DFT results

Compound & Space group & Case & Method & Remark & Result \\
\hline
Ba$_{4}$CaTe$_{5}$ & #139 & fixed Sr$_{4}$CaTe$_{5}$ cell & HSE06 & - & calculated band gap 1.88 eV \\
TaHf$_{2}$W$_{3}$ & #123 & - & PBEsol & without LO-TO splitting & top zone-centre optical mode 176 1/cm \\
Sr$_{3}$Y$_{2}$Ag$_{2}$O$_{5}$Se$_{2}$ & #139 & - & HSE06 & - & calculated E$_{g}$ (direct) 2.126 eV \\
Hg$_{2}$I$_{4}$BrCl & #1 & - & LDA & - & mean atomic volume 34.7 A^3/atom \\